Computed values

W1 Zr4 (space group I4/m) by DFT (PBEsol) => density of states within about 0.2 eV of the Fermi level 1.227 states/eV per atom, shear modulus (Hill average) 41.64 GPa, Young's modulus (Hill average) 110.5 GPa, elastic constant C11 154.9 GPa, elastic constant C12 79.73 GPa, elastic constant C13 73.77 GPa
GaAlSb2 (space group P3m1) by HSE06 hybrid DFT => mean electron mass 0.11 electron masses
Ni3 V1 Zr2 (space group R-3m) by DFT-LDA => volume 13.8 Å³ per atom
Hg3 Mg1 S2 Se2 (space group Fmm2) by revPBE0 => calculated smallest direct gap 1.688 eV